Simulation summary

compound & symmetry & case & theory & remark & result \\
\hline
1T-palladium diselenide & - & V$_{Pd}^{×}$ center, 27-atom simulation cell, Se-rich chemical potentials & DFT-LDA & doubtful: it includes the strain energy of another functional's geometry & E$_{form}$ 1.55 eV \\
Ba2MgAl2As4 & C2/m & (010) surface, 6.1 Å film & DFT (r2SCAN) & - & avg. NN distance r$_{NN}$ 2.619 Å; film thickness measured between the outermost atomic centers 4.373 Å; min. internuclear distance 2.296 Å \\
arsenopyrite-type RhP2 & P21/c & (100) surface, 15.8 Å film & DFT (r2SCAN) & - & ionization energy 5.35 eV \\
Ti$_{6}$NO$_{2}$ & P$\bar{3}$1m & B$_{i}^{×}$ center, 27-atom supercell & AM05 & - & electronic DOS in a window of about ±0.4 eV centered on the Fermi energy 0.565 states/eV per atom \\
Re$_{2}$SSe$_{2}$Te & P$\bar{1}$ & Cr$_{Re}$ center (next to 3 Re, 1 S, 3 Se and 2 Te), on 1 of 12 sublattice sites & rVV10 & - & total spin moment per cell 1 Bohr magnetons; highest spin magnetic moment among all atomic sites 1.115 Bohr magnetons \\
CoPt4Ni4 & I4/mmm & (100) surface, 4.0 Å film & EAM (force field) & - & surface formation energy 2.84 J/m2 \\
Sr2CoWO6 & P21/c & neutral W-on-Co antisite, 40-atom cell & PBEsol+DMFT & - & largest long-lived d-shell local moment in the paramagnetic state 2.820 Bohr magnetons; maximum short-time (τ = 0) d-shell moment 2.863 Bohr magnetons \\
GeSi$_{5}$ & P$\bar{6}$m2 & V$_{Si}^{×}$ center (site 5 of 5), 48-atom supercell & hybrid DFT (HSE06) & doubtful: the cell, or its vacuum, may be too small for this result & calculated width of the largest electronic gap close to E$_{F}$ 0.754 eV; calculated energy separation between the highest filled and lowest empty states 0.754 eV \\
monazite-type lanthanum vanadate & - & Ce$_{La}$ center, on 1 of 4 sublattice sites & hybrid DFT (HSE06) & - & calculated energy separation between the highest filled and lowest empty states 2.693 eV; total spin moment per cell 1 Bohr magnetons; highest spin magnetic moment among all atomic sites 0.971 Bohr magnetons \\
ZrPt$_{2}$Si$_{2}$ & P4/nmm & - & r²SCAN+SOC & - & electronic DOS in a window of about ±0.2 eV centered on the Fermi energy 0.398 states/eV per atom \\
HfZr$_{2}$S$_{3}$Se$_{3}$ & R3 & isolated sheet, 1 layer thick & HSE06+D3 & - & calculated energy gap 1.49 eV \\
TlAlSe$_{2}$ & I4/mcm & - & r²SCAN+rVV10 & - & volume per atom 25.9 Å3/atom \\
Ti$_{2}$TaSb & P4$_{2}$/mmc & Sb$_{Ta}^{×}$ center, 32-atom supercell & hybrid DFT (HSE06) & - & electronic DOS in a window of about ±0.4 eV centered on the Fermi energy 0.799 states/eV per atom \\
Sr$_{3}$CaS$_{4}$ & Cmmm & P$_{S}$ center (next to 1 Ca and 5 Sr), on 1 of 16 sublattice sites & DFT (PBEsol) & - & total spin moment per cell 1 Bohr magnetons \\
CsPbBiCl$_{6}$ & P312 & - & DFT (r2SCAN) & - & electron effective mass m* 0.86 m0 \\
(11$\bar{2}$0) LiGeBiTe$_{3}$ surface & P3m1 & 4.3 Å thick & hybrid DFT (HSE06) & - & ionization energy 5.01 eV \\